First-principles data

Task: estimate the r²SCAN+rVV10 result for the reaction O-H* + O-Ta(NtBu)(NEt2)2* → (O)2Ta(NtBu)(NEt2)* + HNEt2 (later ligand exchange; following O-H* + Ta(NtBu)(NEt2)3 → O-Ta(NtBu)(NEt2)2* + HNEt2; the grafted Ta is bonded to one O and one OH of the surface) on hydroxylated hexagonal La2O3(0001) surface with 10.0 OH/nm² (1.20 nm² supercell) (remark: may be largely strain; other bonds change too).
Answer: r(Ta-O), bond formed, in the product geometry 2.09 Å